Simulation summary

Ca3CdO4 (space group #221) was studied in HSE06 (remark: doubtful: it includes the strain energy of another functional's geometry), where its excess enthalpy over a mechanical mixture of Fm-3m CaO and Fm-3m CdO equals -13.04 meV/atom.
CaCdO2 (space group #123) was studied in PBEsol, where its excess enthalpy over a mechanical mixture of Fm-3m CaO and Fm-3m CdO equals -17.52 meV/atom.